We ran r2SCAN+rVV10 on the reaction Zn-O + HF → Zn-F + H-O of one molecule with one Zn-O bond in amorphous-phase InGaZnO$_4$ (at one 1.97 Å bond picked as typical, with the attacked Zn bonded to 5 O, and the leaving O to 1 Ga, 1 Zn and 1 In at angles of 99° and 126° to the bond, in the product) (remark: a learned potential made the glass; other bonds change too; the molecule falls apart with no barrier; the attacked bond doesn't fully break) and found that its Bader effective charge of the Zn being attacked is 1.35 e, its Bader charge on the leaving O atom is -1.32 e, its q$_{Bader}$(F of the molecule) is -0.80 e and its transferred-H Bader charge is 0.63 e.
When the reaction Zn-O + H2O → Zn-OH + H-O of one molecule with one Zn-O bond in amorphous-phase Zn$_2$SiO$_4$ (at one 2.07 Å bond picked as typical, with the attacked Zn bonded to 5 O, and the leaving O to 1 Si and 3 Zn at angles of 96°, 117° and 121° to the bond, at the transition state) is calculated with r2SCAN+rVV10 (remark: a learned potential made the glass; other bonds change too; a higher saddle may lie on the way), the Bader effective charge of the Zn being attacked is 1.37 e, the Bader charge on the leaving O atom is -1.49 e, the q$_{Bader}$(O of the molecule) is -1.30 e and the transferred-H Bader charge is 0.64 e.